Calculated properties

With PET-OMAD-S (machine-learned potential), we obtain for TaAg2In (P4mm, #99) a softest optical mode frequency at q = 0 (negative if unstable) of 74.13 cm-1.
Calculations on Sr2Ni2Si5Ge (Amm2, #38) (under 6 GPa pressure) with r2SCAN meta-GGA yield a softest optical mode frequency at q = 0 (negative if unstable) of 116.0 cm-1.
With MACE-MPA-0 (machine-learned potential), we obtain for Hf2S (P6_3/mmc, #194) (biaxial ε∥ = -1.5%, (0001) plane) a softest optical mode frequency at q = 0 (negative if unstable) of 59.38 cm-1.
With HSE06 hybrid DFT, we obtain for PtRhIn2 (P4/mmm, #123) a softest optical mode frequency at q = 0 (negative if unstable) of 90.72 cm-1.
With DFT (PBEsol), we obtain for Ti2TaGeSi5 (C2, #5) a softest optical mode frequency at q = 0 (negative if unstable) of 114.9 cm-1, an electron-phonon coupling strength λ of 0.228 and a mean free path le of conduction electrons at room temperature of 14.88 nm.
Calculations on Cu2ZnI4 (I-42m, #121) with PET-MAD-S 1.6 (machine-learned potential) yield a softest optical mode frequency at q = 0 (negative if unstable) of 52.72 cm-1.
Calculations on HfPbGe2O8 (C2/m, #12) with DFT (PBEsol) yield a softest optical mode frequency at q = 0 (negative if unstable) of 67.10 cm-1.
With DFT (PBEsol), we obtain for BaSr2SnO (P4/mmm, #123) a softest optical mode frequency at q = 0 (negative if unstable) of 63.97 cm-1.